First-principles data

Within DFT-r2SCAN, CaCo₂Ge₂Zn in P-3m1, trigonal is found to have an average volume of calcium atoms by Bader partitioning of 14.0 Å3, an average volume of cobalt atoms by Bader partitioning of 14.2 Å3, an average volume of zinc atoms by Bader partitioning of 11.4 Å3 and an average volume of germanium atoms by Bader partitioning of 21.4 Å3. Within DFT-r2SCAN, Bi₂NdNi₂ in P4/nmm, tetragonal is found to have an average volume of neodymium atoms by Bader partitioning of 21.9 Å3, an average volume of nickel atoms by Bader partitioning of 16.2 Å3 and an average volume of bismuth atoms by Bader partitioning of 26.8 Å3. C₁₆H₁₂Cu₂HgI₄N₂S in C2/c, monoclinic was studied in r²SCAN+rVV10, where its average volume of iodine atoms by Bader partitioning equals 47.6 Å3. Au₂InSr₈ in C2/m, monoclinic was studied in DFT-r2SCAN, where its average volume of strontium atoms by Bader partitioning equals 29.2 Å3, its average volume of gold atoms by Bader partitioning equals 61.9 Å3 and its average volume of indium atoms by Bader partitioning equals 79.0 Å3. Ba₆S₂Se₃Te in C2/m, monoclinic was studied in r²SCAN+rVV10, where its average volume of barium atoms by Bader partitioning equals 28.6 Å3, its average volume of tellurium atoms by Bader partitioning equals 50.9 Å3, its average volume of selenium atoms by Bader partitioning equals 43.7 Å3 and its average volume of sulfur atoms by Bader partitioning equals 39.9 Å3. F₆SnZn₂ in P-31m, trigonal was studied in DFT-r2SCAN, where its average volume of zinc atoms by Bader partitioning equals 8.6 Å3, its average volume of tin atoms by Bader partitioning equals 20.1 Å3 and its average volume of fluorine atoms by Bader partitioning equals 14.7 Å3. Within DFT-r2SCAN, CaMg₅Sn₆ in Immm, orthorhombic is found to have an average volume of calcium atoms by Bader partitioning of 14.4 Å3, an average volume of magnesium atoms by Bader partitioning of 8.2 Å3 and an average volume of tin atoms by Bader partitioning of 39.1 Å3. Ir₂PdTa in P4/mmm, tetragonal was studied in DFT-r2SCAN, where its average volume of tantalum atoms by Bader partitioning equals 11.7 Å3, its average volume of iridium atoms by Bader partitioning equals 16.9 Å3 and its average volume of palladium atoms by Bader partitioning equals 14.2 Å3. Ag₃Au₂Zr₂ in Cmmm, orthorhombic was studied in DFT-r2SCAN, where its average volume of zirconium atoms by Bader partitioning equals 15.2 Å3, its average volume of silver atoms by Bader partitioning equals 19.5 Å3 and its average volume of gold atoms by Bader partitioning equals 20.8 Å3. Within DFT-r2SCAN, CaIn₂Mg₅ in Immm, orthorhombic is found to have an average volume of calcium atoms by Bader partitioning of 16.7 Å3, an average volume of magnesium atoms by Bader partitioning of 13.5 Å3 and an average volume of indium atoms by Bader partitioning of 52.3 Å3. Within DFT-r2SCAN, Mg₂Ni₇P₄ in Pmn2₁, orthorhombic is found to have an average volume of magnesium atoms by Bader partitioning of 5.7 Å3, an average volume of nickel atoms by Bader partitioning of 11.9 Å3 and an average volume of phosphorus atoms by Bader partitioning of 16.5 Å3. Within DFT-r2SCAN, MnNi₅Rh₂ in Pbam, orthorhombic is found to have an average volume of manganese atoms by Bader partitioning of 10.0 Å3, an average volume of nickel atoms by Bader partitioning of 10.9 Å3 and an average volume of rhodium atoms by Bader partitioning of 15.1 Å3.